DFT results

HSE06 hybrid DFT predicts that Fr2Na3Br4Cl in C2/m (remark: doubtful: it includes the strain energy of another functional's geometry) has an energy of mixing from Fr2Na3Br5 and Fr2Na3Cl5 in the C2/m structure of -2.018 meV/atom.